First-principles data

Compound; Symmetry; Method; Remark; Energy of mixing from Ba4TeSI2 and Ba4TeSeI2 in the Cmmm structure [meV/atom]
Ba8Te2SeSI4; Immm; SG4; doubtful: it includes the strain energy of another functional's geometry; 0.450